DFT results

Sn2Ge11Si3 (Pm) / PET-MAD-S 1.6 (machine-learned potential) / polycrystalline shear modulus in the Voigt-Reuss-Hill approximation: 35.26 GPa / VRH-averaged elastic modulus E: 88.99 GPa / Poisson's ratio (Hill): 0.262 / Vickers hardness predicted by an empirical model: 5.324 GPa
Mg2MnCdS2Te2 (Cm) / SevenNet-0 (machine-learned potential) / polycrystalline shear modulus in the Voigt-Reuss-Hill approximation: 12.00 GPa / VRH-averaged elastic modulus E: 32.93 GPa / ω_max(Γ) of the simulation cell: 312.6 cm^-1 / ΔE_mix vs. Pmc21 MgCdSTe and Pmc21 MgMnSTe: -3.642 meV atom⁻¹ / Poisson's ratio (Hill): 0.372 / vL (polycrystal): 3.883 km/s
La6PAs5 (C2/m) / SevenNet-l3i5 (machine-learned potential) / polycrystalline shear modulus in the Voigt-Reuss-Hill approximation: 33.14 GPa / VRH-averaged elastic modulus E: 85.28 GPa / Poisson's ratio (Hill): 0.287 / vL (polycrystal): 4.353 km/s / polycrystalline transverse sound velocity: 2.381 km/s / Debye temperature ΘD from the average sound velocity: 256.3 K
Sr3Ca3As4P2 (P-62m) / MACE-MPA-0 (machine-learned potential) / polycrystalline shear modulus in the Voigt-Reuss-Hill approximation: 27.56 GPa / VRH-averaged elastic modulus E: 69.10 GPa / C11: 82.26 GPa / C12: 34.39 GPa / C13: 23.39 GPa / C33: 94.17 GPa
Ta6NiGe2 (P-62m) / PET-OMat-S (machine-learned potential) / polycrystalline shear modulus in the Voigt-Reuss-Hill approximation: 81.69 GPa / VRH-averaged elastic modulus E: 214.9 GPa / C11: 309.4 GPa / C12: 135.7 GPa / C13: 151.9 GPa / C33: 253.6 GPa
Sr2ScBiO6 (P21/c) / SevenNet-0 (machine-learned potential) / polycrystalline shear modulus in the Voigt-Reuss-Hill approximation: 61.80 GPa / VRH-averaged elastic modulus E: 158.4 GPa / Poisson's ratio (Hill): 0.282 / vL (polycrystal): 5.787 km/s / polycrystalline transverse sound velocity: 3.190 km/s / Debye temperature ΘD from the average sound velocity: 435.4 K
Sr2AgZn (P4/mmm) / SevenNet-l3i5 (machine-learned potential) / polycrystalline shear modulus in the Voigt-Reuss-Hill approximation: 14.15 GPa / VRH-averaged elastic modulus E: 35.25 GPa / C11: 42.99 GPa / C12: 12.97 GPa / C13: 13.30 GPa / C33: 42.93 GPa
ZrNi2In5 (I4/mmm) / SevenNet-l3i5 (machine-learned potential) / polycrystalline shear modulus in the Voigt-Reuss-Hill approximation: 16.62 GPa / VRH-averaged elastic modulus E: 47.06 GPa / C11: 111.3 GPa / C12: 80.87 GPa / C13: 83.76 GPa / C33: 124.9 GPa